DFT results

CO on CO-precovered Rh(111) (precoverage 4.0 nm⁻²), 1.01 nm² cell by rev-vdW-DF2 -> net Bader charge on the adsorbate -0.24 e, work function change on adsorption 0.17 eV, highest harmonic wavenumber of the adsorbate 1800 cm-1
MoO2(CH3C(O)CHC(CH2)O)(acac) adsorbed on Mo(321), acac: acetylacetonate by rev-vdW-DF2 -> net Bader charge on the adsorbate -4.19 e, work function change on adsorption (one adsorbate per 1.67 nm²) -0.26 eV, highest harmonic wavenumber of the adsorbate 3072 cm-1
RuO adsorbed on Ru(0001) with an N precoverage of 5.9 nm⁻², 1.02 nm² cell by rev-vdW-DF2 -> net Bader charge on the adsorbate 0.56 e, work function change on adsorption 0.12 eV, highest harmonic wavenumber of the adsorbate 929 cm-1
octafluorocyclobutane adsorbed on Si(100)-(2×1), with one OH and one H on each dimer, and every OH on the same side of the row, coverage 0.85 per nm², intact by r²SCAN+rVV10 -> net Bader charge on the adsorbate -0.03 e, vacuum level shift on adsorption 0.02 eV
TaCl5 on a chlorinated rutile TiO2(110) slab with 2.6 terminal and 2.6 bridging Cl per square nanometre, coverage 0.87 per nm², intact by r²SCAN+rVV10 -> net Bader charge on the adsorbate -0.01 e, vacuum level shift on adsorption 0.10 eV
MeNCH2 adsorbed on α-cristobalite SiO2(101) with 4.9 single silanols per nm², coverage 0.61 per nm², intact by r²SCAN+rVV10 -> net Bader charge on the adsorbate 0.08 e, vacuum level shift on adsorption -0.27 eV
Zr(CH3)2 adsorbed on Si-terminated ZrSi2(021) (axes c < a < b) by rev-vdW-DF2 -> net Bader charge on the adsorbate 0.57 e, work function change on adsorption (one adsorbate per 0.92 nm²) -0.44 eV, highest harmonic wavenumber of the adsorbate 3016 cm-1
CH3CH2CHC adsorbed on Co(0001) by rev-vdW-DF2 -> net Bader charge on the adsorbate -0.52 e, work function change on adsorption (one adsorbate per 0.85 nm²) -0.61 eV, highest harmonic wavenumber of the adsorbate 3013 cm-1
CH3CH2CH2CH2* on Ir(111) by rev-vdW-DF2 -> net Bader charge on the adsorbate -0.02 e, work function change on adsorption (one adsorbate per 1.03 nm²) -0.74 eV, highest harmonic wavenumber of the adsorbate 3009 cm-1
Sn(NMe2)4 adsorbed on amorphous HfO2 with 6.7 OH per nm², coverage 0.84 per nm², intact by r²SCAN+rVV10 (remark: one small patch, and a learned potential made the glass; at best metastable, as a reacted form is lower in r2SCAN+rVV10; a bond of the surface opens) -> net Bader charge on the adsorbate 0.08 e, vacuum level shift on adsorption -0.24 eV
Mo(PF3)5 adsorbed on Si-terminated tetragonal MoSi2(112) precovered with 15.7 Si per nm², 1.65 nm² cell by rev-vdW-DF2 (remark: the surface itself rearranges; the layer rearranges into a lower form than its reference; the search may have missed a lower arrangement of the layer; the layer is metastable) -> net Bader charge on the adsorbate -0.42 e, work function change on adsorption 0.76 eV, highest harmonic wavenumber of the adsorbate 876 cm-1
SiHCH3/C49-TiSi2(021) (Si-terminated, a < c < b) by rev-vdW-DF2 -> net Bader charge on the adsorbate -0.10 e, work function change on adsorption (one adsorbate per 1.36 nm²) -0.46 eV, highest harmonic wavenumber of the adsorbate 3038 cm-1
EtOH adsorbed on amorphous Al2O3 with 7.2 F per nm², coverage 0.90 per nm², intact by r²SCAN+rVV10 (remark: one small patch, and a learned potential made the glass; the surface is metastable, as it has a lower form) -> net Bader charge on the adsorbate 0.04 e, vacuum level shift on adsorption -1.05 eV
atomic Si adsorbed on Co/Si-terminated CoSi(100) precovered with 16.2 Si per nm², 1.17 nm² cell by rev-vdW-DF2 (remark: the surface itself rearranges; the layer rearranges into a lower form than its reference; the layer is metastable) -> net Bader charge on the adsorbate 0.20 e, work function change on adsorption 0.15 eV, highest harmonic wavenumber of the adsorbate 257 cm-1
CH3C(CH2)(CH3)NH2 adsorbed on N/Ti-terminated TiN(100) by rev-vdW-DF2 -> net Bader charge on the adsorbate -0.52 e, work function change on adsorption (one adsorbate per 1.07 nm²) -0.14 eV, highest harmonic wavenumber of the adsorbate 3379 cm-1
MeSO3H adsorbed on β-Si3N4(0001) with 6.0 NH2 and 6.0 NH per nm², coverage 0.67 per nm², intact by r²SCAN+rVV10 (remark: at best metastable, as a reacted form is lower in r2SCAN+rVV10) -> net Bader charge on the adsorbate -0.03 e, vacuum level shift on adsorption -0.07 eV